rev-vdW-DF2 gives Pt_4 supported on CH₃-passivated Si(111), every top-layer Si atom capped by a single CH₃ (lowest form found, unreacted with the surface) (remark: the same calculation in r2SCAN+rVV10 missed its lab check; rests on an intact structure that is metastable against reacting with the surface) a ΔE per atom relative to bulk metal of 2.72 eV and a splitting energy into 2-atom + 2-atom adsorbed clusters of 3.25 eV.